{"compound": "[CuF3(H2O)3]⁻ dissolved in water", "system": "octahedral, S = 1/2", "method": "B3LYP-D4/C-PCM with 12 explicit outer waters", "average first-shell Cu–F distance [angstrom]": 1.953, "mean Cu–O(H2O) bond length [angstrom]": 2.355, "number of hydrogen bonds accepted from the solute by outer-shell water molecules": 5, "number of hydrogen bonds accepted from outer-sphere water molecules": 7}
{"compound": "[CuF(H2O)5]+ (solvent: water)", "system": "octahedral, S = 1/2", "method": "B3LYP-D4/C-PCM with 12 explicit outer waters", "average first-shell Cu–F distance [angstrom]": 1.966, "mean Cu–O(H2O) bond length [angstrom]": 2.187, "number of hydrogen bonds accepted from the solute by outer-shell water molecules": 10, "number of hydrogen bonds accepted from outer-sphere water molecules": 6}